Computed values

Formula, Symmetry, System, Functional, Remark, Result
BaPdCuSb2, P4/nmm, "(100) surface, 9.3 Å film", r2SCAN, -, surface formation energy 0.7 J/m^2
CsTl3Cd2Ti2O8, P-4, -, HSE06, -, formation energy from the elements -1.8 eV/atom
Mn3Pd7, C2/m, -, PBEsol, not the ground state; without LO-TO splitting, maximum zone-center phonon frequency (no LO-TO splitting) 232 cm-1
stannite copper cadmium tin selenide, -, "Mn_Sn, on 1 of 4 sublattice sites", r2SCAN, -, substitution energy E_sub -0.3 eV
Ni2Al2Se5, P-3m1, -, LDA, not the ground state; doubtful: it includes the strain energy of another functional's geometry, formation energy from the elements -0.5 eV/atom
Hf3In4, P4/mbm, "(110) surface, 14.3 Å film", N12, -, vacuum work function 3.8 eV
Mo4AsP7, P1, -, PET-OMat-S (machine-learned potential), -, "Hill-averaged shear modulus GH 104.3 GPa; aggregate Young's modulus Y (VRH) 258.4 GPa; max. Γ phonon freq. (computed cell) 480.5 cm-1; E_mix (ref. MoP2 and MoAs2, both Cmc21) 1.511 meV/atom; isotropic Poisson ratio (VRH) 0.239; vL (polycrystal) 7.000 km s⁻¹"
Zr2TiNi4Ge4, Immm, -, PBEsol, -, "DOS within ~0.4 eV of EF 0.490 states/eV per atom; E_mix (ref. Zr3Ni4Ge4 and Ti3Ni4Ge4, both Immm) 15.96 meV/atom"